DFT results

compound & space group & case & method & remark & net magnetization [μB/atom] \\
\hline
Fe2Si & P-3m1 & (10-10) surface, 13.5 Å film & PBEsol & - & 0.89 \\
Fe3Ni & Cmmm & (010) surface, 7.8 Å film & PBEsol & - & 2.11 \\
HfTiVN3(0 1 0) surface & Imm2 & d_slab = 6.5 Å & optB88-vdW & doubtful & 0.00 \\
FeNiB(1 1 0) surface & Fmmm & d_slab = 7.1 Å & PBEsol & - & 0.71 \\